Calculations on AgAlO2 (space group Pna21) (+2.4% biaxial strain in the (010) plane, other dimensions held) with DFT (PBEsol) yield a softest optical mode frequency at q = 0 (negative if unstable) of 41.21 cm⁻¹. With Tersoff (force field), we obtain for C2Si (space group P-3m1) (+0.5% biaxial strain in the (0001) plane) an E_strained − E_unstrained of 11.99 meV per atom and an average in-plane stress (tensile positive) of 26.75 GPa. Calculations on NZr (space group P63/mmc) with DFT (LDA) yield a density of electronic states g(E) within roughly 0.2 eV on either side of the Fermi level of 0.339 states/eV per atom and a mean magnitude of the group velocity on the Fermi surface of 5.739 10⁵ m/s. Calculations on GeO8SnZr2 (space group Cmm2) with rSCAN yield an effective mass of electrons of 0.80 m_0. Calculations on face-centered cubic Cu with DFT (PBE) yield a ρ of 8.789 g/cc, an average nearest-neighbor distance of 2.570 Å, a cell length a of 3.635 Å and a ⟨dNN⟩ (Cu site, 12-fold coordination) of 2.570 Å. In the lab, it shows a density of 8.9 g/cm³ (fcc) and a = 3.61 Å (cubic). With DFT (PBEsol), we obtain for HfZrSe4 (space group Cmmm) a volume per atom of 25.6 Å3/atom. With DFT (LDA), we obtain for CGeSi2 (space group P3m1) an E_f of 0.36 eV atom⁻¹. Calculations on AgCo (space group P-6m2) with DFT (PBE) yield a net magnetization of 0.84 μB/atom. Calculations on Co2O3Sr (space group Cmmm) (+0.8% biaxial strain in the (010) plane) with DFT (PBE) yield a longest Co bond length in the first coordination shell of 1.935 Å and a strain perpendicular to the (010) plane of -0.507 %. Calculations on an ultrathin sheet of PtTe2 (+2.25% uniaxial strain along a shortest lattice vector) with DFT (r2SCAN) yield a hole eff. mass (directional harmonic avg.) of 0.460 m_0, an E_strained − E_unstrained of 4.509 meV per atom and a uniaxial membrane stress (negative in compression) of 1.521 N/m. Calculations on KEuNi2As2 (space group P-3m1) with PET-OMat-S (machine-learned potential) yield a stiffness matrix element C44 of 17.90 GPa. Calculations on Ca4O6Pd (space group R-3c) with DFT (PBE) (remark: doubtful) yield a hole eff. mass (directional harmonic avg.) of 1.965 m_0. With DFT (PBE), we obtain for SrCuF3 (space group P2/m) a softest optical mode frequency at q = 0 (negative if unstable) of 40.14 cm⁻¹. With DFT (PBE), we obtain for Ba2N (space group R-3m) (at 2 GPa) a ρλ figure of merit for basal-plane transport of 22.39 10⁻¹⁶ Ω m² and a ρ0λ along c of 65.03 10⁻¹⁶ Ω m². Calculations on Li2GaAlO4 (space group C2/m) (-1% biaxial strain in the (001) plane) with PBE+D3 yield a volume per atom of 8.4 Å3/atom. Calculations on PbTi2SiO8 (space group P3m1) with SevenNet-0 (machine-learned potential) yield a volume per atom of 25.1 Å3/atom. Calculations on an ultrathin sheet of GeI4Sn with PBE+D3(BJ) yield an ionisation energy of 5.82 eV. With DFT (PBE), we obtain for HfMgO3 (space group R-3) (remark: doubtful) an effective mass of electrons of 1.91 m_0. With DFT (PBE), we obtain for BrCl2CsPb (space group P4/mmm) (-2% uniaxial strain along [100]) an effective mass of electrons of 0.22 m_0. With PBE+D3(BJ), we obtain for AlBN2 (space group P-6m2) (at 4 GPa) a volume per atom of 10.9 Å3/atom. Calculations on HfN (space group P-6m2) (at 5 GPa) with DFT (PBEsol) yield a computed energy gap of 0.00 eV. Experimentally, HfN (Fm-3m) at ambient pressure has a band gap of 0 eV (a metal, no gap). Calculations on BiO2 (space group P42/mnm) with DFT (PBEsol) yield a density of electronic states g(E) within roughly 0.2 eV on either side of the Fermi level of 0.376 states/eV per atom. With DFT (PBE), we obtain for HfO6Pb2Sn (space group P4mm) a hole eff. mass (directional harmonic avg.) of 0.717 m_0 and a relative energy E_rel (reference: P4/mmm structure) of -16.23 meV per atom. With DFT (LDA), we obtain for Pd5TlSe (space group P4/mmm) a density of electronic states g(E) within roughly 0.2 eV on either side of the Fermi level of 0.451 states/eV per atom.